Relaxed structures from a DFT study of these cases:
- the Ru-O pair (Ru on Ni's site and O off-centre on a vacant Ni site) in NiAl (Pm-3m); CsCl type structure, 108-site supercell
- Ru on Ni's site in NiAl (Pm-3m); CsCl type structure, 108-site supercell
- O off-centre on a vacant Ni site in NiAl (Pm-3m); CsCl type structure, 108-site supercell

They can include metastable forms, forms that only their symmetry keeps from distorting, and reference structures, such as a clean host or a free molecule. Many lattices were held, and may come from another functional. Learned potentials proposed many of the starting structures, and made any amorphous part.

A supercell with Ru in place of Al (53 Al, 54 Ni and 1 Ru atoms), relaxed in r2SCAN:
108
Lattice="8.5863 0 8.5863 0 8.5863 8.5863 -8.5863 0 8.5863" pbc="T T T"
Al -1.42 1.431 4.283
Al 1.433 1.431 4.295
Ni -0.002 0.006 5.73
Ni -0.002 2.856 5.73
Ru -4.293 1.431 7.155
Al -1.505 1.431 7.155
Al 1.425 1.431 7.155
Al 4.293 1.431 7.155
Al -1.42 4.304 7.155
Al 1.433 4.291 7.155
Ni -0.002 0.006 8.58
Ni -2.817 2.907 8.632
Ni -0.002 2.856 8.58
Ni 2.86 2.864 8.588
Ni 0 5.724 8.59
Al -4.293 1.431 9.943
Al -7.166 1.431 10.028
Al -1.42 1.431 10.028
Al 1.433 1.431 10.016
Al 4.293 1.431 10.023
Al 7.154 1.431 10.016
Al -4.293 4.304 10.028
Al -1.424 4.301 10.025
Al 1.434 4.29 10.015
Al 4.293 4.291 10.016
Al 1.424 7.148 10.025
Al -1.434 7.158 10.015
Ni -5.718 0.006 11.446
Ni -2.868 0.006 11.446
Ni -5.718 2.856 11.446
Ni -2.868 2.856 11.446
Ni 0 2.866 11.448
Ni -2.858 5.724 11.448
Ni 0 5.724 11.448
Ni 2.858 5.724 11.448
Ni 0 8.582 11.448
Ni 2.868 0.006 11.45
Ni 5.718 0.006 11.45
Ni 2.868 2.856 11.45
Ni 5.718 2.856 11.45
Al -4.293 1.431 12.874
Al -1.433 1.431 12.881
Al 1.42 1.431 12.869
Al -7.152 4.29 12.882
Al -4.293 4.291 12.881
Al -1.434 4.29 12.882
Al 1.424 4.301 12.872
Al 4.293 4.304 12.869
Al 7.163 4.301 12.872
Al -4.293 7.145 12.869
Al -1.424 7.148 12.872
Al 1.434 7.158 12.882
Al 4.293 7.157 12.881
Al 4.293 1.431 12.954
Ni 0.002 0.006 14.317
Ni -5.726 2.864 14.308
Ni -2.86 2.864 14.308
Ni 0.002 2.856 14.317
Ni 2.817 2.907 14.265
Ni 5.769 2.907 14.265
Ni -5.718 5.726 14.317
Ni -2.868 5.726 14.317
Ni 0 5.724 14.307
Ni 2.868 5.722 14.317
Ni 5.718 5.722 14.317
Ni -2.817 8.541 14.265
Ni 2.86 8.584 14.308
Al -1.425 1.431 15.742
Al 1.505 1.431 15.742
Al 4.293 4.219 15.742
Al -4.293 4.299 15.742
Al -1.433 4.291 15.742
Al 1.42 4.304 15.742
Al -7.166 7.145 15.742
Al -1.42 7.145 15.742
Al 4.293 7.15 15.742
Al -4.293 7.23 15.742
Al 1.433 7.157 15.742
Al 7.154 7.157 15.742
Ni 0.002 0.006 17.167
Ni -2.86 2.864 17.175
Ni 0.002 2.856 17.167
Ni 2.817 2.907 17.218
Ni -5.718 5.726 17.167
Ni -2.868 5.726 17.167
Ni 0 5.724 17.177
Ni 2.868 5.722 17.167
Ni 5.718 5.722 17.167
Ni -5.769 8.541 17.218
Ni -2.817 8.541 17.218
Ni 2.86 8.584 17.175
Ni 5.726 8.584 17.175
Al -1.434 4.29 18.601
Al 1.424 4.301 18.611
Al -4.293 7.145 18.614
Al -1.424 7.148 18.611
Al 1.434 7.158 18.601
Al 4.293 7.157 18.602
Ni 0 2.866 20.035
Ni -2.858 5.724 20.035
Ni 0 5.724 20.035
Ni 2.858 5.724 20.035
Ni 0 8.582 20.035
Al 1.424 7.148 21.458
Al -1.434 7.158 21.469
Ni 0 5.724 22.893
Ni 2.817 8.541 22.852
Ni -2.86 8.584 22.895

A supercell with Ru in place of Ni (54 Al, 53 Ni and 1 Ru atoms), relaxed in r2SCAN:
108
Lattice="8.5863 0 8.5863 0 8.5863 8.5863 -8.5863 0 8.5863" pbc="T T T"
Ni -0.014 0 0.014
Ni -2.848 0 2.848
Ni 0.002 0 2.864
Ni 0 2.862 2.862
Al -1.428 1.433 4.291
Al 1.434 1.428 4.296
Ru -5.724 0 5.724
Ni -2.863 0 5.724
Ni -0.02 0 5.724
Ni 2.862 0 5.724
Ni -2.848 2.876 5.724
Ni 0.002 2.86 5.724
Ni -0.014 5.711 5.724
Al -1.428 1.433 7.158
Al 1.434 1.428 7.153
Al 4.29 1.428 7.153
Al -4.273 1.451 7.176
Al -1.431 4.293 7.159
Al 1.429 4.29 7.158
Ni -5.724 0 8.585
Ni -2.848 0 8.6
Ni 0.002 0 8.584
Ni 2.862 0 8.606
Ni 5.722 0 8.584
Ni -5.724 2.876 8.6
Ni -2.861 2.863 8.587
Ni 0 2.862 8.587
Ni 2.862 2.86 8.584
Ni 5.724 2.862 8.587
Ni -2.862 5.724 8.587
Ni -0.001 5.723 8.587
Ni 2.862 5.711 8.6
Al -7.158 1.433 10.02
Al -4.291 1.433 10.02
Al -1.431 1.435 10.017
Al 1.429 1.433 10.014
Al 4.295 1.433 10.014
Al 7.155 1.435 10.017
Al -4.289 4.293 10.017
Al -1.431 4.293 10.017
Al 1.427 4.293 10.017
Al 4.297 4.293 10.017
Al -1.431 7.151 10.017
Al 1.429 7.153 10.02
Ni -5.724 0 11.429
Ni -0.014 0 11.435
Ni 2.862 0 11.449
Ni -2.862 2.862 11.448
Ni -0.001 2.863 11.448
Ni 2.862 2.876 11.435
Ni 5.725 2.863 11.448
Ni -5.724 5.711 11.435
Ni -2.861 5.723 11.448
Ni 0 5.724 11.448
Ni 5.724 5.724 11.448
Ni -2.864 0 11.451
Ni -5.724 2.86 11.451
Ni 2.862 5.726 11.451
Al -4.296 1.428 12.882
Al -1.434 1.433 12.877
Al 1.411 1.451 12.859
Al 4.313 1.451 12.859
Al -7.158 4.29 12.877
Al -4.291 4.29 12.877
Al -1.431 4.293 12.876
Al 1.429 4.296 12.877
Al 4.295 4.296 12.877
Al 7.155 4.293 12.876
Al -4.273 7.135 12.859
Al -1.428 7.153 12.877
Al 1.434 7.158 12.882
Al 4.29 7.158 12.882
Ni -2.842 0 14.311
Ni 0.001 0 14.311
Ni -5.724 2.882 14.311
Ni -2.864 2.86 14.311
Ni -0.014 2.876 14.311
Ni 2.862 2.861 14.311
Ni -5.724 5.725 14.311
Ni -2.848 5.711 14.311
Ni 0.002 5.726 14.311
Ni 2.862 5.705 14.311
Ni 5.722 5.726 14.311
Al -1.434 1.433 15.744
Al -4.291 4.29 15.744
Al -1.431 4.293 15.745
Al 1.429 4.296 15.744
Al 4.295 4.296 15.744
Al -1.428 7.153 15.744
Al 1.434 7.158 15.739
Al 4.29 7.158 15.739
Al 7.152 7.153 15.744
Al 1.411 1.451 15.762
Al -7.176 7.135 15.762
Al -4.273 7.135 15.762
Ni -0.001 2.863 17.174
Ni -2.861 5.723 17.174
Ni 0 5.724 17.173
Ni 2.862 5.726 17.17
Al -1.431 4.293 18.604
Al 1.427 4.293 18.604
Al -4.291 7.153 18.607
Al -1.431 7.151 18.604
Al 1.429 7.153 18.601
Al 4.295 7.153 18.601
Ni -0.001 5.723 20.034
Al 1.411 7.135 21.446
Al -1.434 7.153 21.464

A supercell with Ru in place of Ni and O in place of Ni (54 Al, 52 Ni, 1 O and 1 Ru atoms), relaxed in r2SCAN:
108
Lattice="8.5863 0 8.5863 0 8.5863 8.5863 -8.5863 0 8.5863" pbc="T T T"
Ni -0.017 0 0.017
Ni -2.769 0 2.851
Ni -0.016 0 2.861
Ni 2.862 0 2.863
Ni 0 2.863 2.862
Al -1.426 1.444 4.298
Al 1.436 1.426 4.294
Ni -2.865 0 5.715
Ni -0.037 0 5.717
Ni 2.862 0 5.741
Ni -2.849 2.876 5.731
Ni -0.004 2.866 5.717
Ni -0.014 5.711 5.731
Ru -5.724 0 5.751
Al 1.405 1.457 7.127
Al 4.319 1.457 7.127
Al -1.429 1.432 7.161
Al -4.269 1.455 7.181
Al -1.431 4.293 7.168
Al 1.43 4.291 7.161
Ni 2.862 0 8.308
Ni -5.724 0 8.589
Ni -2.845 0 8.603
Ni 0.011 0 8.61
Ni 5.714 0 8.61
Ni -5.724 2.879 8.603
Ni -2.861 2.863 8.593
Ni 0.009 2.853 8.6
Ni 2.862 2.852 8.61
Ni 5.715 2.853 8.6
Ni -0.001 5.724 8.593
Ni 2.862 5.707 8.603
Al -7.152 1.428 10.026
Al -4.296 1.428 10.026
Al -1.439 1.442 10.012
Al 7.163 1.442 10.012
Al -4.282 4.285 10.012
Al -1.431 4.293 10.028
Al 1.42 4.301 10.012
Al 4.304 4.301 10.012
Al -1.423 7.144 10.012
Al 1.434 7.158 10.026
Al 1.474 1.388 10.053
Al 4.25 1.388 10.053
O 2.862 0 10.302
Ni -2.846 0 11.448
Ni -0.093 0 11.438
Ni 0.037 2.825 11.446
Ni 5.688 2.825 11.446
Ni -5.724 2.878 11.448
Ni -2.862 2.863 11.449
Ni 2.862 2.955 11.438
Ni -5.724 5.631 11.438
Ni 0 5.724 11.449
Ni 2.862 5.708 11.448
Ni 5.725 5.724 11.449
Ni -2.899 5.761 11.446
Al -4.298 1.426 12.88
Al -1.436 1.444 12.884
Al 1.438 1.424 12.856
Al 4.286 1.424 12.856
Al -7.169 4.288 12.884
Al -4.28 4.288 12.884
Al -1.431 4.293 12.866
Al 1.418 4.298 12.884
Al 4.306 4.298 12.884
Al 7.155 4.293 12.866
Al -1.426 7.142 12.884
Al -4.3 7.163 12.856
Al 1.436 7.16 12.88
Al 4.288 7.16 12.88
Ni -2.825 0 14.304
Ni 0.003 0 14.301
Ni -5.724 2.899 14.304
Ni -2.858 2.866 14.303
Ni -0.014 2.876 14.317
Ni 2.862 2.859 14.301
Ni -5.724 5.727 14.301
Ni -2.849 5.711 14.317
Ni -0.004 5.72 14.303
Ni 2.862 5.687 14.304
Ni 5.729 5.72 14.303
Al -1.433 1.432 15.747
Al -4.292 4.291 15.747
Al 1.43 4.295 15.747
Al 4.294 4.295 15.747
Al 1.405 7.129 15.713
Al 4.319 7.129 15.713
Al -1.429 7.154 15.747
Al 7.153 7.154 15.747
Al 1.407 1.455 15.768
Al -1.431 4.293 15.754
Al -7.179 7.131 15.768
Al -4.269 7.131 15.768
Ni -0.001 2.863 17.179
Ni -2.861 5.724 17.179
Ni 0.009 5.733 17.187
Ni 2.862 5.735 17.196
Ni 5.715 5.733 17.187
Al -1.431 4.293 18.614
Al 1.42 4.285 18.598
Al -1.439 7.144 18.598
Al -4.296 7.158 18.613
Al 1.474 7.199 18.639
Al 4.25 7.199 18.639
Ni 0.037 5.761 20.033
Al 1.438 7.163 21.443
Al -1.436 7.142 21.471

A supercell with Ru in place of Ni and O in place of Ni (54 Al, 52 Ni, 1 O and 1 Ru atoms), relaxed in r2SCAN:
108
Lattice="8.5863 0 8.5863 0 8.5863 8.5863 -8.5863 0 8.5863" pbc="T T T"
Ni -0.009 0 0.312
Ni -2.863 0 2.862
Ni 0.001 0 2.853
Al -1.421 1.436 4.291
Al 1.433 1.431 4.296
Ru -5.648 0 5.714
Ni -2.83 0 5.722
Ni -0.008 0 5.7
Ni 2.874 0 5.72
Ni 5.63 0 5.712
Ni -2.841 2.879 5.725
Ni -0.001 2.884 5.724
Ni -0.014 5.641 5.723
Al 1.429 1.424 7.149
Al -1.415 1.429 7.155
Al 4.276 1.433 7.159
Al -4.259 1.458 7.178
Al -1.435 4.289 7.165
Al 1.434 4.286 7.16
Ni -5.724 0 8.575
Ni -2.848 0 8.594
Ni 0.004 0 8.614
Ni 2.864 0 8.614
Ni 5.713 0 8.573
Ni -2.855 2.865 8.58
Ni 0.003 2.867 8.584
Ni 2.858 2.862 8.578
Ni 0.004 5.729 8.56
Ni 2.849 5.721 8.577
Al -4.288 1.434 10.013
Al -1.435 1.44 10.012
Al 1.434 1.437 10.015
Al 4.293 1.437 10.015
Al -7.128 1.463 10.041
Al 7.126 1.466 10.044
Al -4.291 4.292 10.006
Al -1.425 4.288 10.017
Al 1.426 4.288 10.017
Al 4.295 4.294 10.006
Al -1.461 7.12 10.044
Al 1.458 7.123 10.041
Ni -5.712 0 11.426
Ni -0.017 0 11.41
Ni -2.865 2.86 11.439
Ni 2.861 2.872 11.434
Ni -2.86 0 11.461
Ni 2.864 0 11.455
Ni 0.003 2.84 11.473
Ni -5.722 2.869 11.453
Ni 5.723 2.875 11.452
Ni -2.863 5.711 11.452
Ni 0.002 5.705 11.457
Ni 2.865 5.718 11.453
Al -4.308 1.442 12.868
Al -1.422 1.409 12.885
Al 1.396 1.413 12.888
Al 4.324 1.469 12.853
Al -7.146 4.292 12.872
Al -4.287 4.288 12.882
Al -1.442 4.29 12.867
Al 1.44 4.294 12.872
Al 4.299 4.299 12.882
Al 7.145 4.296 12.867
Al -4.262 7.118 12.853
Al 4.278 7.145 12.868
Al -1.421 7.15 12.878
Al 1.433 7.156 12.882
Ni -2.836 2.825 14.308
Ni -5.723 2.889 14.31
Ni -0.014 2.945 14.31
Ni 2.849 2.854 14.312
Ni -5.738 5.732 14.312
Ni -2.841 5.707 14.311
Ni -0.001 5.703 14.31
Ni 2.863 5.698 14.31
Ni 5.75 5.761 14.308
O -0.078 0 15.522
Al -1.41 1.392 15.702
Al 1.363 1.384 15.695
Al -4.286 4.287 15.737
Al 1.434 4.3 15.746
Al 4.301 4.3 15.737
Al -7.223 7.203 15.695
Al -1.415 7.157 15.741
Al 1.429 7.163 15.735
Al 4.276 7.153 15.746
Al 7.176 7.194 15.702
Al -1.435 4.297 15.752
Al -4.259 7.129 15.764
Ni 0.004 2.857 17.146
Ni -2.85 2.85 17.158
Ni 2.849 2.865 17.163
Ni -2.855 5.721 17.167
Ni 0.003 5.719 17.171
Ni 2.858 5.724 17.165
Ni 5.736 5.737 17.158
Al -1.425 4.298 18.603
Al 1.426 4.298 18.603
Al -1.435 7.146 18.599
Al 1.434 7.15 18.601
Al 4.293 7.149 18.601
Al -4.288 7.152 18.6
Ni 0.002 2.882 20.044
Ni -2.865 5.727 20.026
Ni 2.861 5.714 20.02
Ni 0.003 5.746 20.059
Al -1.422 7.178 21.471
Al 1.396 7.174 21.474

A supercell with Ru in place of Ni and O in place of Ni (54 Al, 52 Ni, 1 O and 1 Ru atoms), relaxed in r2SCAN:
108
Lattice="8.5863 0 8.5863 0 8.5863 8.5863 -8.5863 0 8.5863" pbc="T T T"
Al -1.429 1.433 4.295
Al 1.433 1.429 4.3
Ni 0 2.862 5.703
Al 1.427 1.435 7.147
Al -4.267 1.448 7.177
Al -1.422 1.439 7.153
Al 4.28 1.425 7.156
Al -1.426 4.288 7.155
Al 1.423 4.285 7.153
Ni -5.732 0.008 8.578
Ni -2.849 0.001 8.593
Ni 2.861 0.002 8.6
Ni 5.729 0.009 8.57
Ni 8.571 0.005 8.577
Ni -2.866 2.864 8.584
Ni -0.003 2.865 8.614
Ni 2.868 2.862 8.583
Ni -0.002 5.728 8.584
Ni 2.861 5.711 8.593
Al -7.131 1.407 10.045
Al -4.288 1.436 10.018
Al -1.437 1.431 10.013
Al 1.432 1.43 10.008
Al 4.294 1.437 10.013
Al 7.126 1.407 10.041
Al -4.287 4.294 10.016
Al -1.436 4.298 10.014
Al 1.431 4.299 10.013
Al 4.296 4.291 10.014
Al -1.431 7.15 10.016
Al 1.426 7.15 10.018
Ni 2.859 0.003 11.443
Ni 0 2.862 11.426
Ni -5.718 5.719 11.441
Ni -2.862 5.724 11.444
Ni 2.864 5.728 11.442
Ni -2.857 8.58 11.441
Ni -0.014 0.011 11.451
Ni -5.71 2.861 11.457
Ni -2.854 2.865 11.463
Ni 2.851 2.877 11.451
Ni 5.711 2.864 11.458
Ni -0.003 5.716 11.463
Ni 5.718 5.73 11.453
Ni 0.001 8.572 11.457
Al -4.302 1.418 12.875
Al 4.317 1.44 12.855
Al -1.421 1.452 12.88
Al 1.393 1.469 12.865
Al -7.157 4.291 12.881
Al -4.296 4.304 12.872
Al -1.407 4.27 12.885
Al 1.411 4.284 12.88
Al 4.301 4.31 12.868
Al 7.156 4.292 12.878
Al -4.275 7.138 12.871
Al -1.442 7.158 12.872
Al 1.445 7.164 12.875
Al 4.29 7.158 12.888
Ni -2.815 0.03 14.311
Ru 2.837 0.025 14.313
Ni -5.706 2.884 14.309
Ni -2.937 2.86 14.305
Ni 2.943 2.878 14.301
Ni 5.721 2.879 14.311
Ni -5.723 5.734 14.314
Ni -2.813 5.675 14.312
Ni 2.833 5.677 14.311
Ni 5.719 5.73 14.311
Ni 8.57 5.727 14.311
Ni 0.002 5.799 14.305
Ni -2.872 8.585 14.314
Ni -0.022 8.568 14.309
Ni 2.868 8.581 14.311
O 0.016 2.846 15.458
Al -1.394 1.473 15.701
Al 1.379 1.483 15.73
Al -1.38 4.243 15.696
Al -4.298 4.296 15.747
Al 1.389 4.256 15.701
Al 4.304 4.303 15.749
Al 7.146 7.144 15.749
Al -1.434 7.16 15.747
Al 1.437 7.168 15.742
Al 4.29 7.159 15.731
Al -7.172 7.129 15.764
Al -4.273 7.135 15.751
Ni -2.852 2.862 17.146
Ni 0 5.714 17.146
Ni 2.857 2.878 17.163
Ni -2.85 5.712 17.156
Ni 2.853 5.72 17.156
Ni 5.723 5.725 17.167
Ni 0.001 8.581 17.169
Ni -0.002 2.864 17.455
Al -1.458 4.32 18.628
Al 1.455 4.322 18.628
Al -4.29 7.152 18.596
Al -1.429 7.153 18.601
Al 1.425 7.155 18.599
Al 4.294 7.155 18.595
Ni -0.001 2.863 20.026
Ni -0.001 5.738 20.044
Ni -5.719 8.581 20.018
Ni -2.866 8.584 20.028
Al 1.422 7.131 21.441
Al -1.448 7.148 21.455
Ni -0.015 8.506 22.887

A supercell with Ru in place of Ni and O in place of Ni (54 Al, 52 Ni, 1 O and 1 Ru atoms), relaxed in r2SCAN:
108
Lattice="8.5863 0 8.5863 0 8.5863 8.5863 -8.5863 0 8.5863" pbc="T T T"
Al 1.436 1.426 4.294
Al -1.398 1.462 4.319
Ni -2.847 2.883 5.741
Ni 0.008 2.866 5.732
Ni -0.01 5.712 5.726
Al -4.271 1.446 7.176
Al -1.429 1.431 7.161
Al 1.432 1.419 7.154
Al 4.292 1.426 7.151
Al -1.419 4.286 7.157
Al 1.427 4.296 7.159
Ni -5.724 2.868 8.598
Ni -2.862 2.877 8.596
Ni -0.002 2.857 8.588
Ni 2.855 2.866 8.579
Ni -0.032 5.725 8.618
Ni 2.861 5.712 8.596
Ni -0.028 8.566 8.615
Al -7.154 1.43 10.019
Al -4.296 1.428 10.015
Al -1.428 1.432 10.014
Al 1.426 1.431 10.016
Al 4.267 1.462 9.984
Al 7.187 1.466 9.985
Al -4.271 4.301 10.039
Al -1.454 4.302 10.04
Al 1.43 4.286 10.005
Al 4.298 4.297 10.017
Al 1.437 7.157 10.016
Al -1.477 7.108 10.063
Ni 5.742 0.3 11.43
Ni -2.863 2.844 11.45
Ni -8.568 2.871 11.447
Ni -5.717 2.873 11.45
Ni -0.01 2.877 11.448
Ni 2.846 2.883 11.433
Ni 5.728 2.857 11.445
Ni 5.726 5.698 11.447
Ni -0.004 8.563 11.449
Ni -2.865 0.027 11.451
Ni 0.071 5.72 11.451
Ni 2.841 5.727 11.451
O -2.876 6.912 11.462
Al -4.243 7.084 12.829
Al -1.468 7.109 12.838
Al -4.301 1.424 12.887
Al -1.429 1.428 12.882
Al 1.41 1.446 12.857
Al 4.289 1.482 12.884
Al -7.162 4.282 12.889
Al -4.274 4.295 12.86
Al -1.452 4.301 12.857
Al 1.434 4.287 12.889
Al 4.296 4.3 12.876
Al 7.156 4.297 12.875
Al 1.443 7.163 12.887
Al 4.297 7.153 12.876
Ni -5.726 2.873 14.312
Ni -2.863 2.873 14.303
Ni -0.011 2.868 14.31
Ni 2.859 2.861 14.314
Ni -5.701 5.72 14.287
Ni -0.023 5.726 14.282
Ni 2.86 5.709 14.313
Ni 5.722 5.727 14.332
Ru -5.711 8.568 14.297
Ni -2.855 8.565 14.308
Ni -0.031 8.569 14.298
Ni 2.861 8.581 14.312
Ni -2.849 5.705 14.385
Al -1.433 1.43 15.74
Al -4.303 4.282 15.748
Al -1.417 4.285 15.748
Al 1.432 4.3 15.741
Al 4.283 4.287 15.739
Al 1.433 7.151 15.739
Al 4.286 7.163 15.73
Al 7.157 7.157 15.736
Al 1.414 1.436 15.758
Al -7.177 7.127 15.763
Al -4.275 7.138 15.771
Al -1.423 7.157 15.753
Ni 5.722 5.72 17.101
Ni -2.861 2.871 17.154
Ni 0.009 2.868 17.164
Ni -2.858 5.722 17.153
Ni 0.005 5.725 17.168
Ni 2.89 5.726 17.196
Ni -5.722 8.577 17.169
Ni -2.848 8.584 17.184
Ni 0 8.581 17.173
Ni 2.874 8.569 17.204
Ni 5.724 8.563 17.177
Al -1.43 4.297 18.602
Al 1.425 4.285 18.589
Al -4.284 7.147 18.613
Al -1.437 7.145 18.61
Al 4.334 7.109 18.641
Al 1.42 7.157 18.596
Ni 0.02 5.722 20.031
Ni 2.788 5.705 20.022
Ni -5.728 8.585 20.016
Ni -0.011 8.584 20.021
Ni 2.865 8.565 20.027
Al 1.402 7.138 21.448
Al -1.441 7.147 21.457
Ni -2.843 8.585 22.901
Ni 0.004 8.577 22.895

A supercell with Ru in place of Ni and O in place of Ni (54 Al, 52 Ni, 1 O and 1 Ru atoms), relaxed in r2SCAN:
108
Lattice="8.5863 0 8.5863 0 8.5863 8.5863 -8.5863 0 8.5863" pbc="T T T"
Ni 0.001 0.005 2.858
Al -1.42 1.438 4.298
Al 1.428 1.434 4.302
Ni -2.858 0.001 5.724
Ni 0.006 2.885 5.724
Al 1.428 1.434 7.146
Al -4.268 1.444 7.175
Al -1.42 1.438 7.15
Al 4.279 1.427 7.156
Al -1.428 4.291 7.157
Al 1.431 4.29 7.157
Ni -5.734 0.018 8.586
Ni -2.847 0.008 8.6
Ni 0.001 0.005 8.59
Ni 2.86 0.007 8.605
Ni 5.731 0.015 8.569
Ni -2.861 2.86 8.588
Ni 0 2.863 8.608
Ni 2.863 2.86 8.591
Ni -2.867 5.719 8.589
Ni -0.001 5.714 8.603
Ni 2.869 5.703 8.612
Al -7.154 1.429 10.027
Al -4.288 1.443 10.022
Al -1.437 1.431 10.012
Al 1.433 1.429 10.008
Al 4.298 1.443 10.013
Al 7.149 1.431 10.022
Al -4.289 4.283 10.014
Al -1.444 4.3 10.014
Al 1.439 4.301 10.016
Al 4.298 4.283 10.021
Al -1.429 7.155 10.017
Al 1.426 7.155 10.025
Ni -5.726 0.007 11.429
Ni -0.012 0.028 11.445
Ni 2.853 0.018 11.449
Ni 5.739 0.008 11.435
Ni -5.724 2.86 11.444
Ni 0 2.867 11.374
Ni 5.726 2.86 11.447
Ni -5.717 5.703 11.423
Ni -2.861 5.73 11.444
Ni 5.719 5.719 11.446
Ni -2.855 0.015 11.466
Ni -2.83 2.863 11.483
Ni 2.828 2.87 11.469
Ni -0.003 5.709 11.458
Ni 2.863 5.732 11.451
Al -4.307 1.427 12.879
Al 4.318 1.444 12.86
Al -1.4 1.474 12.923
Al 1.365 1.492 12.921
Al -7.156 4.29 12.877
Al -4.297 4.301 12.864
Al -1.412 4.287 12.899
Al 1.408 4.292 12.896
Al 4.3 4.301 12.865
Al 7.159 4.291 12.877
Al -4.271 7.14 12.856
Al -1.433 7.159 12.873
Al 1.436 7.163 12.878
Al 4.285 7.157 12.884
Ni -2.852 0.016 14.311
Ru 2.855 0.003 14.311
O -0.044 1.714 14.311
Ni -5.708 2.888 14.311
Ni -2.947 2.872 14.311
Ni 2.935 2.882 14.311
Ni 5.722 2.877 14.311
Ni -5.703 5.725 14.311
Ni -2.843 5.702 14.311
Ni -0.002 5.746 14.311
Ni 2.849 5.685 14.311
Ni 5.708 5.716 14.311
Ni 8.577 5.723 14.311
Ni -0.016 8.562 14.311
Ni 2.867 8.585 14.311
Al -1.4 1.474 15.699
Al 1.365 1.492 15.701
Al -1.412 4.287 15.722
Al 1.408 4.292 15.725
Al -1.433 7.159 15.749
Al 1.436 7.163 15.743
Al 4.285 7.157 15.737
Al -4.297 4.301 15.757
Al 4.3 4.301 15.757
Al -7.142 7.11 15.795
Al -4.271 7.14 15.765
Al 7.127 7.13 15.769
Ni -2.83 2.863 17.138
Ni -0.012 0.028 17.176
Ni 0 2.867 17.247
Ni 2.828 2.87 17.152
Ni -2.861 5.73 17.177
Ni -0.003 5.709 17.163
Ni 2.863 5.732 17.17
Al -1.444 4.3 18.607
Al 1.439 4.301 18.605
Al -4.29 7.163 18.608
Al -1.429 7.155 18.604
Al 1.426 7.155 18.597
Al 4.296 7.163 18.599
Ni 0 2.863 20.014
Ni -0.001 5.714 20.018
Al -1.46 7.13 21.439
Al 1.445 7.11 21.413
Ni 0.013 8.301 22.897

A supercell with Ru in place of Ni and O in place of Ni (54 Al, 52 Ni, 1 O and 1 Ru atoms), relaxed in r2SCAN:
108
Lattice="8.5863 0 8.5863 0 8.5863 8.5863 -8.5863 0 8.5863" pbc="T T T"
Ni -0.024 0 0.039
Ni 0.073 0 2.869
Ni -0.027 2.829 2.86
Al -1.441 1.417 4.285
Al 1.44 1.439 4.304
Ni -2.85 0 5.74
Ni -0.027 0 5.71
Ni 2.844 0 5.724
Ni 0.005 2.864 5.732
Ni -0.006 5.708 5.719
Al 4.26 1.457 7.129
Al -1.421 1.44 7.161
Al 1.429 1.428 7.156
Al -4.273 1.454 7.176
Al -1.431 4.295 7.162
Al 1.428 4.296 7.169
Ni 5.719 0 8.305
Ni -5.72 0 8.578
Ni -2.841 0 8.568
Ni 0.003 0 8.586
Ni 2.859 0 8.631
Ni -5.72 2.868 8.603
Ni -2.858 2.868 8.59
Ni -0.003 2.866 8.593
Ni 2.867 2.855 8.598
Ni 5.724 2.855 8.611
Ni -2.862 5.731 8.611
Ni -0.012 5.743 8.605
Ni 2.866 5.718 8.603
Al -7.147 1.434 10.015
Al -4.282 1.425 10.024
Al -1.437 1.429 10.022
Al 1.416 1.439 10.01
Al -4.295 4.284 10.011
Al -1.425 4.289 10.013
Al 1.428 4.298 10.025
Al 4.291 4.303 10.011
Al 1.44 7.152 10.015
Al 4.333 1.393 10.05
Al 7.108 1.387 10.067
Al -1.478 7.199 10.067
O 5.713 0 10.288
Ni -5.74 0 11.429
Ni 0.002 0 11.436
Ni 2.785 0 11.444
Ni 2.892 2.847 11.432
Ni -2.861 2.885 11.448
Ni -0.001 2.865 11.446
Ni -5.694 5.739 11.432
Ni 5.725 5.702 11.448
Ni -0.027 5.757 11.446
Ni -2.862 0 11.474
Ni -5.722 2.86 11.45
Ni 5.722 2.936 11.453
Ni -2.865 5.65 11.453
Ni 2.864 5.726 11.45
Al -4.295 1.426 12.881
Al -1.436 1.432 12.877
Al 4.334 1.44 12.854
Al 1.407 1.46 12.866
Al -7.158 4.29 12.868
Al -4.303 4.285 12.885
Al -1.417 4.289 12.883
Al 1.428 4.296 12.868
Al 4.283 4.302 12.885
Al 7.169 4.297 12.883
Al -4.253 7.146 12.854
Al 1.44 7.147 12.89
Al -1.441 7.17 12.872
Al 4.291 7.161 12.881
Ni -2.845 0 14.325
Ni 0.015 0 14.303
Ru 2.878 0 14.293
Ni -5.733 2.891 14.308
Ni -2.865 2.876 14.304
Ni -0.006 2.879 14.305
Ni 2.861 2.863 14.314
Ni 5.742 2.868 14.295
Ni -5.725 5.723 14.314
Ni -2.845 5.718 14.295
Ni 0.005 5.722 14.318
Ni 2.854 5.695 14.308
Ni 5.721 5.711 14.304
Al -1.407 1.459 15.72
Al -4.289 4.294 15.747
Al -1.431 4.292 15.748
Al 4.298 4.293 15.747
Al -1.421 7.147 15.747
Al 4.26 7.129 15.715
Al 7.179 7.127 15.72
Al 1.429 7.159 15.743
Al 1.415 1.445 15.761
Al 1.428 4.29 15.755
Al -7.171 7.141 15.761
Al -4.273 7.132 15.762
Ni -0.012 2.844 17.191
Ni -2.858 5.719 17.176
Ni -0.003 5.72 17.179
Ni 2.867 5.732 17.184
Al -1.425 4.297 18.6
Al 1.428 4.289 18.611
Al 1.416 7.147 18.596
Al -4.282 7.161 18.61
Al -1.437 7.157 18.609
Al 4.333 7.193 18.636
Ni -0.001 5.721 20.032
Al 1.407 7.126 21.452
Al -1.436 7.154 21.463
